First-principles data

* Nb4VGa3 (space group I4/mcm): r2SCAN meta-GGA ⟨V_Bader⟩(Nb) 16.4 Å3, ⟨V_Bader⟩(V) 12.4 Å3, ⟨V_Bader⟩(Ga) 17.3 Å3
* Sr2HfPd3Sb4 (space group P-4m2): r2SCAN meta-GGA ⟨V_Bader⟩(Sr) 19.8 Å3, ⟨V_Bader⟩(Hf) 17.8 Å3, ⟨V_Bader⟩(Pd) 23.6 Å3, ⟨V_Bader⟩(Sb) 29.0 Å3
* orthorhombic CaLaO(BO₃) (space group Pnma, No. 62): r2SCAN meta-GGA ⟨V_Bader⟩(Ca) 12.8 Å3, ⟨V_Bader⟩(La) 18.5 Å3, ⟨V_Bader⟩(B) 1.8 Å3, ⟨V_Bader⟩(O) 16.9 Å3
* monoclinic Na₂H₂P₂O₆·6H₂O (space group C2/c, No. 15): r²SCAN+rVV10 ⟨V_Bader⟩(Na) 8.1 Å3, ⟨V_Bader⟩(H) 1.7 Å3, ⟨V_Bader⟩(P) 5.7 Å3, ⟨V_Bader⟩(O) 17.9 Å3
* orthorhombic Na₂PdO₂ (space group Immm, No. 71): r2SCAN meta-GGA ⟨V_Bader⟩(Na) 8.6 Å3, ⟨V_Bader⟩(Pd) 22.2 Å3, ⟨V_Bader⟩(O) 14.0 Å3
* triclinic C₁₇H₁₉IrOS (space group P1̄, No. 2): r²SCAN+rVV10 ⟨V_Bader⟩(Ir) 17.6 Å3, ⟨V_Bader⟩(H) 6.7 Å3, ⟨V_Bader⟩(C) 9.8 Å3, ⟨V_Bader⟩(O) 18.2 Å3, ⟨V_Bader⟩(S) 22.0 Å3
* tetragonal Zr₂RuCu (space group P4/mmm, No. 123): r2SCAN meta-GGA ⟨V_Bader⟩(Zr) 14.3 Å3, ⟨V_Bader⟩(Ru) 23.1 Å3, ⟨V_Bader⟩(Cu) 17.6 Å3
* tetragonal ThRh₂Si₂ (space group I4/mmm, No. 139): r2SCAN meta-GGA ⟨V_Bader⟩(Th) 20.6 Å3, ⟨V_Bader⟩(Rh) 18.1 Å3, ⟨V_Bader⟩(Si) 14.2 Å3
* tetragonal SrGaAlTe₄ (space group P4/nbm, No. 125): r²SCAN+rVV10 ⟨V_Bader⟩(Sr) 21.3 Å3, ⟨V_Bader⟩(Ga) 16.4 Å3, ⟨V_Bader⟩(Al) 8.1 Å3, ⟨V_Bader⟩(Te) 45.1 Å3
* VW5Cr4 (space group P4/mmm): r2SCAN meta-GGA ⟨V_Bader⟩(V) 9.9 Å3, ⟨V_Bader⟩(W) 17.0 Å3, ⟨V_Bader⟩(Cr) 10.8 Å3
* monoclinic Co₂RhTa₄Se₁₂ (space group C2/m, No. 12): r²SCAN+rVV10 ⟨V_Bader⟩(Co) 11.1 Å3, ⟨V_Bader⟩(Rh) 18.2 Å3, ⟨V_Bader⟩(Ta) 13.0 Å3, ⟨V_Bader⟩(Se) 25.8 Å3
* hexagonal Hf₃SiC₂ (space group P6₃/mmc, No. 194): r2SCAN meta-GGA ⟨V_Bader⟩(Hf) 12.2 Å3, ⟨V_Bader⟩(Si) 22.7 Å3, ⟨V_Bader⟩(C) 13.9 Å3
* rhombohedral K₈AuI₄Br₃ (space group R3̄m, No. 166): r²SCAN+rVV10 ⟨V_Bader⟩(K) 22.4 Å3, ⟨V_Bader⟩(Au) 53.0 Å3, ⟨V_Bader⟩(I) 60.4 Å3, ⟨V_Bader⟩(Br) 49.6 Å3
* triclinic C₁₀H₁₇N₃O₅ (space group P1̄, No. 2): r²SCAN+rVV10 ⟨V_Bader⟩(C) 8.4 Å3, ⟨V_Bader⟩(H) 4.4 Å3, ⟨V_Bader⟩(O) 17.3 Å3, ⟨V_Bader⟩(N) 13.9 Å3
* triclinic C₁₄H₁₅NO (space group P1̄, No. 2): r²SCAN+rVV10 ⟨V_Bader⟩(C) 10.1 Å3, ⟨V_Bader⟩(H) 6.4 Å3, ⟨V_Bader⟩(O) 14.4 Å3, ⟨V_Bader⟩(N) 10.4 Å3
* orthorhombic Zr₂CoSi (space group Amm2, No. 38): r2SCAN meta-GGA ⟨V_Bader⟩(Zr) 15.0 Å3, ⟨V_Bader⟩(Co) 18.8 Å3, ⟨V_Bader⟩(Si) 21.2 Å3
* tetragonal Sc₅AgGa₄ (space group P4/mmm, No. 123): r2SCAN meta-GGA ⟨V_Bader⟩(Sc) 12.2 Å3, ⟨V_Bader⟩(Ag) 26.6 Å3, ⟨V_Bader⟩(Ga) 25.4 Å3
* tetragonal LaPdBi₂ (space group P4/nmm, No. 129): r²SCAN+rVV10 ⟨V_Bader⟩(La) 23.1 Å3, ⟨V_Bader⟩(Pd) 20.4 Å3, ⟨V_Bader⟩(Bi) 32.4 Å3
* orthorhombic VIr (space group Cmcm, No. 63): r2SCAN meta-GGA ⟨V_Bader⟩(V) 9.0 Å3, ⟨V_Bader⟩(Ir) 18.4 Å3
* MgCr2(PO4)2 (space group P-1): r²SCAN+U ⟨V_Bader⟩(Mg) 5.2 Å3, ⟨V_Bader⟩(Cr) 11.2 Å3, ⟨V_Bader⟩(P) 2.8 Å3, ⟨V_Bader⟩(O) 14.7 Å3
* orthorhombic Y₆CoRh (space group Pmn2₁, No. 31): r2SCAN meta-GGA ⟨V_Bader⟩(Y) 23.6 Å3, ⟨V_Bader⟩(Co) 34.8 Å3, ⟨V_Bader⟩(Rh) 38.2 Å3
* orthorhombic Ca₂SnP (space group Cmcm, No. 63): r²SCAN+rVV10 ⟨V_Bader⟩(Ca) 15.1 Å3, ⟨V_Bader⟩(Sn) 43.8 Å3, ⟨V_Bader⟩(P) 38.1 Å3
* CaYIr (space group C2/m): r2SCAN meta-GGA ⟨V_Bader⟩(Ca) 16.0 Å3, ⟨V_Bader⟩(Y) 24.5 Å3, ⟨V_Bader⟩(Ir) 39.4 Å3
* SrCuMnTe3 (space group P21/m): r²SCAN+rVV10 ⟨V_Bader⟩(Sr) 20.0 Å3, ⟨V_Bader⟩(Cu) 14.7 Å3, ⟨V_Bader⟩(Mn) 13.2 Å3, ⟨V_Bader⟩(Te) 38.8 Å3